Calculated properties

Crystal	Space group	Case	Theory	Volume [Å³ per atom]
Cs2HgPbF6	P4/mmm, #123	superlattice, 2/2 stacking	GGA-PBE	22
HfTiO4	Pmma, #51	superlattice, 2/2 stacking	SevenNet-l3i5 (machine-learned potential)	13